Relaxed structures from a DFT study of Al on Ga's site at the Ga core of the 30° Shockley partial in GaAs (F-43m)

They can include metastable forms and reference structures, such as a clean host or a free molecule. Learned potentials proposed many of the starting structures, and made any amorphous part.

The defect in the dipole's cell (AlAs288Ga287), relaxed in r2SCAN:
576
Lattice="21.4436 -19.6645 0.9696 20.3312 19.6645 -0.8532 0 0 16.0337" pbc="T T T"
As 12.494 9.408 -0.361
Ga 28.723 10.223 -0.286
As 17.196 6.133 -0.184
As 24.151 6.121 -0.152
Ga 19.517 6.942 -0.151
Ga 26.458 6.935 -0.205
As 19.489 9.395 -0.164
As 26.426 9.387 -0.209
Ga 14.83 10.216 -0.234
Ga 21.806 10.207 -0.158
As 14.855 12.676 -0.206
Ga 24.115 13.477 -0.15
As 21.913 2.851 -0.072
Ga 17.261 3.683 -0.118
Ga 24.218 3.669 -0.098
As 21.806 12.662 -0.123
Ga 17.187 13.489 -0.133
As 24.138 15.932 -0.076
Ga 22.026 0.399 0.045
As 17.251 15.945 -0.048
Ga 19.582 16.778 -0.021
As 12.97 -0.456 0.142
Ga 15.215 0.414 0.053
Ga 26.861 -2.858 0.237
Ga 12.988 -2.917 0.288
As 29.294 -6.936 0.401
As 31.643 -3.585 0.394
Ga 10.73 -6.306 0.47
Ga 31.623 -6.066 0.495
As 10.758 -3.896 0.476
As 8.392 -7.008 0.596
Ga 6.1 -2.901 0.72
Ga 33.998 -2.802 0.861
As 6.14 -0.426 0.859
Ga 3.902 0.444 0.966
As 41.224 -0.423 1.099
Ga 38.935 0.412 1.156
As 4.22 2.886 1.204
As 34.153 -0.358 1.274
Ga 6.581 3.688 1.267
As 6.637 6.146 1.369
Ga 34.489 3.752 1.506
As 34.526 6.192 1.537
Ga 8.982 6.931 1.557
Ga 11.328 10.256 1.617
As 11.427 2.81 1.683
As 32.191 2.996 1.677
As 13.689 6.132 1.721
Ga 29.909 6.995 1.672
As 29.891 9.434 1.694
As 9.583 -0.622 1.764
Ga 13.743 3.676 1.798
As 27.622 6.133 1.79
Ga 16.018 6.947 1.805
As 16.001 9.403 1.784
As 22.962 9.388 1.842
Ga 18.327 10.214 1.837
Ga 25.271 10.201 1.804
As 25.263 12.652 1.835
As 18.433 2.857 1.91
As 25.382 2.855 1.91
Ga 20.746 3.671 1.92
Ga 27.68 3.677 1.85
As 20.68 6.123 1.862
Ga 22.993 6.935 1.853
As 18.34 12.67 1.873
Ga 20.66 13.488 1.892
As 23.219 -0.42 2.048
As 30.042 -0.409 1.956
Ga 25.52 0.402 2.009
As 20.71 15.943 1.976
Ga 23.026 16.775 1.957
As 16.277 -0.415 2.114
Ga 11.766 0.397 2.075
Ga 18.576 0.408 2.069
As 18.73 -16.788 2.207
Ga 21.041 -15.957 2.175
As 21.043 -3.685 2.19
Ga 16.409 -2.868 2.217
Ga 23.355 -2.871 2.192
As 21.107 -13.502 2.251
Ga 16.499 -12.668 2.312
Ga 23.426 -12.683 2.261
As 16.502 -10.218 2.335
As 23.449 -10.227 2.289
Ga 18.811 -9.405 2.291
Ga 25.774 -9.414 2.333
As 18.789 -6.953 2.274
As 25.767 -6.957 2.306
Ga 21.101 -6.138 2.257
As 14.117 -3.704 2.307
As 28.052 -3.679 2.285
Ga 30.373 -2.822 2.321
Ga 14.156 -6.158 2.352
Ga 28.093 -6.135 2.378
Ga 9.557 -3.01 2.408
Ga 32.166 0.656 2.386
As 30.449 -10.257 2.484
Ga 11.876 -9.441 2.467
As 11.862 -6.998 2.496
As 32.793 -6.933 2.535
Ga 7.234 -6.201 2.615
As 7.251 -3.757 2.669
Ga 7.494 0.415 2.746
Ga 35.135 -6.148 2.756
As 35.191 -3.691 2.84
Ga 37.546 -2.888 2.935
As 2.833 -0.424 2.975
Ga 0.548 0.421 3.035
As 37.788 -0.434 3.143
Ga 35.504 0.369 3.241
As 7.796 2.829 3.259
As 35.616 2.858 3.46
Ga 10.17 3.588 3.608
As 10.164 6.073 3.594
Ga 33.379 6.99 3.562
As 12.495 9.407 3.649
Ga 31.084 3.847 3.691
As 31.05 6.262 3.681
Ga 12.493 6.933 3.699
Ga 28.737 10.223 3.719
As 14.927 2.855 3.845
As 28.841 2.86 3.843
As 17.19 6.126 3.826
Ga 26.465 6.946 3.8
As 19.49 9.394 3.843
As 26.432 9.398 3.798
Ga 14.827 10.222 3.776
As 14.847 12.684 3.805
As 21.917 2.853 3.934
Ga 17.254 3.672 3.894
Ga 24.22 3.67 3.909
As 24.16 6.124 3.854
Ga 19.513 6.939 3.858
Ga 21.808 10.21 3.85
As 21.817 12.667 3.884
Ga 17.179 13.489 3.881
Ga 24.131 13.486 3.857
As 24.181 15.946 3.929
Ga 22.061 0.402 4.043
Ga 28.912 0.379 3.981
As 17.234 15.945 3.972
Ga 19.562 16.775 3.994
As 19.767 -0.418 4.064
As 26.626 -0.423 4.058
Ga 15.057 0.411 4.087
As 22.184 -16.782 4.173
Ga 17.578 -15.963 4.23
Ga 24.512 -15.952 4.184
As 17.577 -3.69 4.218
As 24.53 -3.692 4.22
Ga 19.879 -2.869 4.185
As 12.733 -0.435 4.198
As 17.639 -13.504 4.299
As 24.584 -13.497 4.269
Ga 19.949 -12.683 4.264
Ga 26.916 -12.684 4.332
As 19.965 -10.226 4.292
Ga 22.281 -9.41 4.29
As 15.328 -6.963 4.341
As 22.265 -6.956 4.271
Ga 17.631 -6.142 4.28
Ga 24.586 -6.145 4.295
Ga 12.94 -2.884 4.3
Ga 26.848 -2.867 4.253
As 13.049 -10.24 4.439
As 26.95 -10.223 4.351
Ga 15.349 -9.412 4.352
As 29.298 -6.933 4.408
As 31.66 -3.583 4.399
Ga 29.285 -9.406 4.46
Ga 10.671 -6.142 4.487
Ga 31.629 -6.066 4.5
As 10.637 -3.662 4.5
As 8.384 -6.993 4.604
Ga 6.169 -2.902 4.722
As 6.416 -0.438 4.817
Ga 34.04 -2.844 4.851
Ga 4.09 0.417 4.937
Ga 32.254 0.651 4.868
As 41.152 -0.424 5.128
Ga 38.864 0.415 5.2
As 4.249 2.874 5.202
As 34.379 -0.43 5.273
Ga 6.596 3.678 5.26
As 6.647 6.139 5.365
Ga 34.511 3.753 5.486
As 34.535 6.194 5.545
As 32.228 2.977 5.64
Ga 8.987 6.931 5.558
Ga 11.328 10.257 5.625
As 11.385 2.787 5.714
As 13.677 6.114 5.734
Ga 29.903 7.004 5.711
As 29.889 9.441 5.715
Ga 13.723 3.651 5.815
Ga 27.671 3.682 5.829
As 27.617 6.138 5.799
Ga 16.01 6.937 5.814
As 15.998 9.395 5.79
Ga 18.325 10.208 5.844
Ga 25.27 10.196 5.814
As 25.257 12.646 5.849
As 30.241 -0.352 5.95
As 18.439 2.857 5.916
As 25.375 2.855 5.92
Ga 20.75 3.671 5.927
As 20.682 6.123 5.868
Ga 22.995 6.934 5.858
As 22.961 9.386 5.85
As 18.343 12.664 5.877
Ga 20.663 13.486 5.896
Ga 18.594 0.408 6.041
Ga 25.482 0.401 6.048
As 20.718 15.943 5.973
Ga 23.033 16.781 5.951
As 16.302 -0.421 6.06
As 23.192 -0.423 6.076
As 18.716 -16.786 6.221
Ga 21.031 -15.955 6.187
As 21.039 -3.687 6.205
Ga 16.411 -2.873 6.21
Ga 23.351 -2.873 6.204
As 21.101 -13.499 6.261
Ga 16.504 -12.666 6.319
Ga 23.421 -12.676 6.271
As 16.504 -10.217 6.348
As 23.45 -10.22 6.298
Ga 18.812 -9.404 6.302
Ga 25.776 -9.406 6.343
As 18.787 -6.952 6.288
As 25.775 -6.948 6.314
Ga 14.161 -6.162 6.346
Ga 21.099 -6.139 6.27
As 14.119 -3.709 6.285
As 28.075 -3.66 6.289
Ga 30.401 -2.785 6.319
Ga 11.625 0.385 6.272
Ga 11.876 -9.444 6.442
As 11.865 -7.003 6.437
Ga 28.104 -6.121 6.384
As 30.451 -10.258 6.49
As 32.79 -6.932 6.546
Ga 7.228 -6.214 6.634
Ga 9.523 -3.008 6.625
As 7.225 -3.774 6.715
Ga 35.13 -6.146 6.776
As 35.175 -3.688 6.877
As 2.871 -0.416 6.914
Ga 7.35 0.435 6.947
Ga 37.526 -2.877 6.956
Ga 0.581 0.421 6.991
As 37.707 -0.418 7.2
As 9.516 -0.615 7.255
Ga 35.412 0.445 7.332
As 7.758 2.855 7.288
As 35.6 2.902 7.481
Ga 10.148 3.605 7.631
As 10.155 6.084 7.606
Ga 33.372 6.994 7.568
Ga 31.085 3.729 7.677
As 31.07 6.181 7.679
Ga 12.489 6.935 7.708
As 12.494 9.408 7.656
Ga 28.723 10.223 7.731
As 28.814 2.884 7.841
As 17.196 6.133 7.833
Ga 26.458 6.935 7.812
As 26.426 9.387 7.808
Ga 14.83 10.216 7.783
As 14.856 12.676 7.81
Ga 28.999 0.44 7.914
As 14.948 2.853 7.852
As 21.913 2.851 7.945
Ga 17.261 3.682 7.899
Ga 24.219 3.669 7.92
As 24.151 6.121 7.865
Ga 19.517 6.942 7.866
As 19.489 9.395 7.853
Ga 21.806 10.207 7.859
As 21.806 12.661 7.894
Ga 17.188 13.488 7.884
Ga 24.115 13.477 7.866
As 24.138 15.932 7.941
As 26.699 -0.41 8.034
As 17.252 15.943 7.969
Ga 19.583 16.778 7.996
As 19.724 -0.416 8.082
Ga 15.215 0.414 8.07
Ga 22.026 0.399 8.063
As 22.192 -16.783 8.172
Ga 17.579 -15.958 8.247
Ga 24.521 -15.954 8.182
As 17.561 -3.685 8.228
As 24.541 -3.685 8.226
Ga 19.866 -2.867 8.195
As 12.969 -0.456 8.159
As 17.639 -13.501 8.31
As 24.587 -13.499 8.268
Ga 19.949 -12.682 8.275
Ga 26.921 -12.694 8.334
As 19.969 -10.226 8.301
Ga 22.284 -9.408 8.3
As 22.271 -6.954 8.279
Ga 17.619 -6.139 8.29
Ga 24.592 -6.139 8.302
Ga 12.988 -2.918 8.305
Ga 26.861 -2.858 8.254
As 13.028 -10.221 8.447
As 26.951 -10.23 8.357
Ga 15.337 -9.411 8.361
As 15.312 -6.959 8.352
As 29.294 -6.936 8.418
As 31.643 -3.586 8.411
Ga 29.284 -9.41 8.467
Ga 10.73 -6.306 8.487
Ga 31.623 -6.067 8.511
As 10.758 -3.896 8.493
As 8.392 -7.008 8.613
Ga 6.1 -2.901 8.737
Ga 33.999 -2.807 8.875
As 6.14 -0.426 8.876
Ga 3.902 0.443 8.983
As 41.225 -0.423 9.115
Ga 38.935 0.412 9.175
As 4.22 2.886 9.22
As 34.161 -0.365 9.292
Ga 6.581 3.688 9.284
As 6.637 6.145 9.386
Ga 34.49 3.746 9.524
As 34.527 6.189 9.553
Ga 8.982 6.931 9.574
Ga 11.328 10.255 9.634
As 11.427 2.81 9.7
As 32.19 2.995 9.693
As 13.689 6.132 9.738
Ga 29.909 6.995 9.69
As 29.892 9.434 9.712
As 9.583 -0.622 9.781
Ga 13.743 3.676 9.814
As 27.622 6.133 9.808
Ga 16.018 6.946 9.822
As 16.001 9.402 9.801
Ga 25.271 10.201 9.821
As 18.433 2.857 9.927
As 25.383 2.855 9.928
Ga 20.746 3.671 9.937
Ga 27.68 3.677 9.868
As 20.68 6.123 9.878
Ga 22.993 6.935 9.87
As 22.962 9.388 9.859
Ga 18.327 10.214 9.855
As 18.34 12.67 9.891
As 25.263 12.652 9.852
Ga 20.66 13.487 9.909
As 30.043 -0.409 9.972
Ga 25.52 0.402 10.027
As 20.71 15.943 9.993
Ga 23.026 16.775 9.974
As 16.278 -0.415 10.131
As 23.219 -0.42 10.065
Ga 11.766 0.396 10.092
Ga 18.576 0.408 10.086
As 18.73 -16.789 10.225
Ga 21.041 -15.957 10.192
As 21.043 -3.685 10.207
Ga 16.409 -2.868 10.234
Ga 23.355 -2.871 10.209
As 21.106 -13.502 10.268
Ga 16.498 -12.67 10.329
Ga 23.426 -12.684 10.278
As 23.449 -10.227 10.306
Ga 18.811 -9.405 10.308
Ga 25.774 -9.414 10.349
As 18.789 -6.953 10.291
As 25.767 -6.957 10.323
Ga 21.101 -6.138 10.274
As 14.117 -3.704 10.324
As 28.051 -3.679 10.301
Ga 30.373 -2.822 10.337
As 16.502 -10.219 10.352
Ga 14.156 -6.158 10.369
Ga 28.093 -6.135 10.395
Ga 9.556 -3.01 10.425
Ga 32.171 0.655 10.392
As 30.449 -10.257 10.501
Ga 11.876 -9.442 10.484
As 11.862 -6.999 10.513
As 32.793 -6.934 10.552
Ga 7.234 -6.202 10.632
As 7.251 -3.757 10.686
Ga 35.135 -6.151 10.772
Ga 7.494 0.415 10.763
As 35.191 -3.694 10.856
Ga 37.547 -2.89 10.952
As 2.834 -0.425 10.992
Ga 0.55 0.421 11.051
As 37.791 -0.437 11.161
Ga 35.506 0.363 11.257
As 7.796 2.828 11.276
As 35.616 2.853 11.479
Ga 10.17 3.588 11.625
As 10.164 6.073 11.611
Ga 33.38 6.987 11.579
Ga 31.086 3.845 11.709
As 31.051 6.26 11.698
Ga 12.493 6.932 11.716
As 12.494 9.406 11.666
Ga 28.737 10.223 11.736
As 17.19 6.126 11.843
Ga 26.465 6.946 11.817
As 26.432 9.398 11.815
Ga 14.827 10.221 11.793
As 14.847 12.683 11.822
As 14.927 2.855 11.862
As 28.843 2.86 11.86
Ga 17.254 3.672 11.911
Ga 24.22 3.67 11.926
As 24.16 6.124 11.871
Ga 19.513 6.939 11.875
As 19.49 9.394 11.861
Ga 21.808 10.21 11.867
As 21.817 12.667 11.901
Ga 17.179 13.489 11.898
Ga 24.131 13.486 11.874
As 24.182 15.946 11.946
Ga 28.915 0.379 11.998
As 21.918 2.853 11.951
As 17.234 15.945 11.989
Ga 19.562 16.775 12.01
As 19.767 -0.418 12.081
As 26.629 -0.422 12.075
Ga 15.057 0.411 12.104
Ga 22.061 0.402 12.06
As 22.184 -16.782 12.19
Ga 17.578 -15.965 12.248
Ga 24.512 -15.952 12.201
As 17.577 -3.69 12.234
As 24.531 -3.692 12.237
Ga 19.879 -2.869 12.202
As 12.733 -0.435 12.215
As 17.639 -13.506 12.316
As 24.584 -13.497 12.286
Ga 19.949 -12.684 12.281
Ga 26.916 -12.684 12.349
As 19.965 -10.227 12.309
Ga 22.281 -9.41 12.307
As 22.265 -6.956 12.288
Ga 17.631 -6.142 12.297
Ga 24.586 -6.145 12.312
Ga 12.94 -2.884 12.317
Ga 26.849 -2.866 12.27
As 26.95 -10.223 12.368
Ga 15.349 -9.412 12.368
As 15.328 -6.964 12.358
As 29.298 -6.933 12.425
As 31.658 -3.585 12.416
As 13.05 -10.242 12.455
Ga 29.284 -9.406 12.477
Ga 10.671 -6.142 12.504
Ga 31.629 -6.067 12.517
As 10.637 -3.662 12.517
As 8.384 -6.994 12.621
Ga 6.17 -2.902 12.739
As 6.416 -0.438 12.834
Ga 34.039 -2.853 12.867
Ga 32.263 0.644 12.875
Ga 4.09 0.417 12.955
As 41.155 -0.424 13.144
Ga 38.868 0.414 13.217
As 4.249 2.874 13.219
As 34.388 -0.445 13.29
Ga 6.596 3.678 13.277
As 6.647 6.139 13.382
Ga 34.513 3.751 13.506
As 34.536 6.192 13.562
Ga 8.987 6.931 13.575
Ga 11.328 10.257 13.642
As 11.385 2.786 13.731
As 32.231 2.971 13.657
Ga 29.903 7.004 13.728
As 29.889 9.441 13.732
Ga 13.723 3.651 13.832
Ga 27.671 3.682 13.846
As 13.677 6.114 13.751
As 27.617 6.137 13.816
Ga 16.01 6.937 13.83
As 15.998 9.395 13.807
Ga 25.27 10.196 13.831
As 18.439 2.857 13.933
As 25.375 2.855 13.937
Ga 20.75 3.671 13.944
As 20.682 6.123 13.885
Ga 22.995 6.934 13.875
As 22.96 9.386 13.867
Ga 18.325 10.208 13.861
As 25.257 12.646 13.866
As 18.343 12.664 13.895
Ga 20.663 13.486 13.913
As 30.247 -0.352 13.966
As 20.717 15.943 13.99
Ga 23.033 16.781 13.968
As 16.302 -0.421 14.077
As 23.193 -0.423 14.092
Ga 18.594 0.408 14.058
Ga 25.483 0.401 14.065
As 18.716 -16.787 14.238
Ga 21.031 -15.955 14.204
As 21.04 -3.687 14.222
Ga 16.411 -2.873 14.227
Ga 23.351 -2.873 14.221
As 21.102 -13.499 14.278
Ga 16.504 -12.666 14.335
Ga 23.421 -12.676 14.288
As 23.45 -10.22 14.314
Ga 18.812 -9.404 14.319
As 18.787 -6.952 14.305
As 25.775 -6.948 14.331
Ga 21.099 -6.139 14.286
As 14.119 -3.709 14.302
As 28.075 -3.659 14.306
Ga 30.402 -2.785 14.336
Ga 11.625 0.385 14.289
As 16.504 -10.217 14.365
Ga 25.777 -9.406 14.36
Ga 14.161 -6.162 14.363
Ga 28.104 -6.121 14.401
As 30.451 -10.258 14.507
Ga 11.876 -9.445 14.458
As 11.865 -7.003 14.454
As 32.79 -6.932 14.563
Ga 9.523 -3.008 14.642
Ga 7.228 -6.214 14.651
As 7.225 -3.774 14.732
Ga 35.13 -6.147 14.793
As 35.174 -3.689 14.895
As 2.872 -0.416 14.931
Ga 37.526 -2.876 14.972
Ga 0.582 0.422 15.008
Ga 7.351 0.436 14.964
As 37.702 -0.414 15.215
As 9.516 -0.615 15.272
Al 35.404 0.44 15.348
As 7.758 2.855 15.305
As 35.604 2.896 15.503
Ga 10.148 3.606 15.648
As 10.155 6.084 15.622
Ga 33.372 6.994 15.584
Ga 31.087 3.726 15.693
As 31.07 6.179 15.695
Ga 12.489 6.936 15.725
Ga 29.002 0.439 15.93
As 14.948 2.853 15.869
As 28.814 2.884 15.857
As 19.724 -0.416 16.099
As 26.701 -0.41 16.051
As 22.193 -16.783 16.189
Ga 24.521 -15.954 16.199
As 17.561 -3.685 16.245
As 24.541 -3.684 16.243
Ga 19.866 -2.867 16.212
Ga 17.578 -15.956 16.264
As 17.64 -13.499 16.327
As 24.588 -13.499 16.285
Ga 19.95 -12.681 16.292
As 19.969 -10.225 16.318
Ga 22.285 -9.408 16.316
As 22.272 -6.953 16.296
Ga 17.619 -6.139 16.307
Ga 24.592 -6.139 16.319
Ga 26.922 -12.694 16.35
As 26.951 -10.23 16.374
Ga 15.337 -9.411 16.377
As 15.312 -6.959 16.369
As 13.028 -10.22 16.464
Ga 29.284 -9.41 16.484
